Computed values

Formula	Space group	Case	Functional	Remark	Result
Ti2Sn3O10	Cmmm, No. 65	applied [001]–[010] shear of +3%	GGA-PBE	-	⟨dNN⟩ 2.001 Å; min. Sn–1NN distance 2.059 Å; longest Sn–X distance (X = first-shell neighbor) 2.121 Å
GaTe	-	sheet	GGA-PBE	-	⟨dNN⟩ 2.588 Å; vertical height h between the lowest and highest atoms 5.013 Å; lattice constant a 4.138 Å; average nearest-neighbor distance at the 3-coordinate Te site 2.707 Å
InGaAlP3	Cm	+1.6% biaxial strain in the (100) plane, other dimensions held	r2SCAN meta-GGA	-	⟨dNN⟩ 2.410 Å; min. P–1NN distance 2.378 Å; longest P–X distance (X = first-shell neighbor) 2.578 Å
MoSSe	-	sheet, uniaxial ΔL/L0 = -0.8% along the in-plane direction orthogonal to a shortest lattice vector	DFT-LDA	-	⟨dNN⟩ 2.418 Å; vertical height h between the lowest and highest atoms 3.223 Å; min. Se–1NN distance 2.495 Å; longest Se–X distance (X = first-shell neighbor) 2.501 Å; in-plane lateral strain 0.183 %
ordered W0.5Mo0.5Se2	P-3m1, No. 164	+1.5% biaxial strain in (0001), no Poisson relaxation	PBE+D3(BJ)	-	⟨dNN⟩ 2.540 Å; min. W–1NN distance 2.543 Å; longest W–X distance (X = first-shell neighbor) 2.544 Å
ordered Ti0.5Hf0.5O2	Cmmm, No. 65	at the lattice parameters of GeHfO4	GGA-PBE	-	⟨dNN⟩ 1.972 Å; average nearest-neighbor distance at the 6-coordinate Ti site 1.972 Å
Ti2HgCd	Fm-3m	on the lattice of Mn2HgCd	GGA-PBE	-	⟨dNN⟩ 2.852 Å; average nearest-neighbor distance at the 8-coordinate Ti site 2.852 Å
MnPSe3	C2/m, No. 12	at the lattice parameters of MnPS3	rev-vdW-DF2	-	⟨dNN⟩ 2.277 Å; mean distance between the Se site and its first-shell neighbors 2.196 Å
Zr4Se3S3Te2	-	sheet	PBE+D3(BJ)	-	⟨dNN⟩ 2.643 Å; vertical height h between the lowest and highest atoms 9.623 Å; lattice constant a 3.728 Å; lattice parameter b 6.469 Å; average nearest-neighbor distance at the 6-coordinate Zr site 2.694 Å
CdMn3Te4	R3m, No. 160	+2.4% biaxial strain in (0001), no Poisson relaxation	GGA-PBE	-	⟨dNN⟩ 2.800 Å; min. Cd–1NN distance 2.888 Å; longest Cd–X distance (X = first-shell neighbor) 2.899 Å
Li2Fe3TeO8	P6_3mc, No. 186	+2.25% biaxial strain in (0001), no Poisson relaxation	GGA-PBE	-	⟨dNN⟩ 1.989 Å; min. Fe–1NN distance 1.983 Å; longest Fe–X distance (X = first-shell neighbor) 2.173 Å
TaTi2C2Si	P3m1, No. 156	applied [1-100]–[11-20] shear of +3%	r2SCAN meta-GGA	-	⟨dNN⟩ 2.216 Å; min. Si–1NN distance 2.643 Å; longest Si–X distance (X = first-shell neighbor) 2.691 Å
cubic SrHfO3	-	-	GGA-PBEsol	doubtful	⟨dNN⟩ 2.218 Å; average nearest-neighbor distance at the 6-coordinate Hf site 2.048 Å
Sr2FeBiO6	P4/mmm, No. 123	at the lattice parameters of Sr2FeNbO6	r2SCAN meta-GGA	-	⟨dNN⟩ 2.107 Å; average nearest-neighbor distance at the 6-coordinate Bi site 2.012 Å
RbOH	P2_1/m, No. 11	+1.6% biaxial strain in (001), no Poisson relaxation	GGA-PBE	-	⟨dNN⟩ 1.577 Å; min. O–1NN distance 0.973 Å; longest O–X distance (X = first-shell neighbor) 0.973 Å
Ga2AlAs3	P3m1, No. 156	at the lattice parameters of Ga2AlP3	GGA-PBEsol	-	⟨dNN⟩ 2.358 Å; average nearest-neighbor distance at the 4-coordinate As site 2.360 Å